PtTiSi (space group F-43m)
functional: PBEsol
remark: doubtful
density of states within about 0.2 eV of the Fermi level: 0.936 states/eV per atom
spin polarisation near the Fermi level: 37.73 %

Cd₂AsCl (space group P3m1, #156), +2.4% biaxial strain in the (0001) plane, other dimensions held
functional: PBE
mean distance to the nearest neighbour: 2.670 Å
shortest distance from As to its first shell of neighbours: 2.572 Å
longest distance from As to its first shell of neighbours: 2.663 Å

CdCl₂, ultrathin sheet
functional: PBE+U
lowest optical phonon at the zone centre (negative if imaginary): 114.5 cm⁻¹

ZnCd5Te6 (space group P31m), -2% biaxial strain in the (0001) plane
functional: r2SCAN
volume: 33 Å³ per atom

TiSiC2 (space group P3m1)
functional: PET-MAD-S 1.6 (machine-learned potential)
lowest optical phonon at the zone centre (negative if imaginary): 236.1 cm⁻¹

SnSi₇ (space group P4̄m2, #115), on the lattice of GeSi7
functional: SevenNet-0 (machine-learned potential)
bulk modulus: 103 GPa

Sn₃GeO₄ (space group Cm, #8)
functional: r2SCAN+rVV10
formation energy: -1.2 eV per atom

MoWN₂ (space group P3̄m1, #164), +1% biaxial strain in the (0001) plane, other dimensions held
functional: PBEsol
mean distance to the nearest neighbour: 2.178 Å
shortest distance from N to its first shell of neighbours: 2.175 Å
longest distance from N to its first shell of neighbours: 2.186 Å

CoKP₂O₇ (space group P1̄, #2)
functional: PBE+U
formation energy: -2.3 eV per atom

cubic TiCaO₃ (space group Pm3̄m, #221)
functional: PBE
lattice constant a: 3.880 Å
density: 3.865 g/cm³
mean distance to the nearest neighbour: 2.101 Å
expt.: a = 3.81 Å (perovskite (E2_1), indexed as cubic perovskite type); TiCaO3 (orthorhombic perovskite, Pnma): density = 4.03 g/cm³

MoW₃S₃Se₅ (space group P3m1, #156), -3% uniaxial strain along [11-20]
functional: HSE06@PBE
calculated smallest direct gap: 2.093 eV

Zr₂SeTe₃ (space group P3m1, #156)
functional: r2SCAN
remark: doubtful: it includes the strain energy of another functional's geometry
formation energy: -1.1 eV per atom